Simulation summary

r2SCAN run on Pb3Se2Te (space group P-3m1) finished: a-axis lattice constant = 4.453 angstrom, c = 10.90 angstrom, crystallographic density D_x = 8.047 g/cm^3, mean nearest-neighbour (NN) spacing = 3.125 angstrom
PET-MAD-S 1.6 (machine-learned potential) run on ordered Ge0.875Si0.125 (space group Pmm2), -1.5% (100) biaxial strain finished: strain energy E_s = 4.464 meV/atom, avg. in-plane stress (+ = tension) = -2.127 GPa
PBE run on InAsO4 (indium arsenate) (space group Cmmm) finished: arithmetic mean of the Voigt and Reuss shear moduli = 72.08 GPa, Hill-averaged Young's modulus = 188.4 GPa, Poisson's ratio from the Hill-averaged bulk and shear moduli = 0.307, speed of sound (longitudinal, polycrystalline) = 6.508 km s⁻¹, shear sound speed (polycrystalline) = 3.436 km s⁻¹, Debye temperature from elastic constants = 506.6 K
PBEsol run on Fe5CoNi2B8 (space group Pm), -2% uniaxial strain along [100] finished: D(E) averaged from about 0.4 eV below to about 0.4 eV above E_F = 0.620 states/eV per atom, near-E_F spin polarization = -45.26 %, maximum site-projected spin moment = 0.976 μB, strain energy E_s = 1.347 meV/atom, uniaxial stress (+ tensile, − compressive) = -3.065 GPa